First-principles data

Q: What does r²SCAN with HSE06 band edges give for WB/ZnSe(001) (remark: this method failed its lab check)?
A: The electron barrier is 1.78 eV and the hole barrier is 0.51 eV.

Task: estimate the r²SCAN+rVV10 result for R-3m CaCN2(01-12) on P63/mmc InSe(0001).
Answer: work of separation 0.32 J/m², shortest distance across 3.22 Å and interface dipole -0.14 eV

Q: What does r²SCAN+rVV10 with HSE06 band edges give for a CuAu(101)/Sc2O3(110) stack?
A: The electron barrier is 2.71 eV.

Task: estimate the a dielectric-dependent hybrid with spin–orbit coupling result for the β-(AlxGa1−x)2O3 (x = 0.25)/β-Al0.5In0.25Ga1.25O3 heterojunction, strained to β-Al0.5Ga1.5O3 (001).
Answer: electron barrier from the first layer into the second -0.239 eV, calculated first layer's gap 5.547 eV and calculated second layer's gap 5.241 eV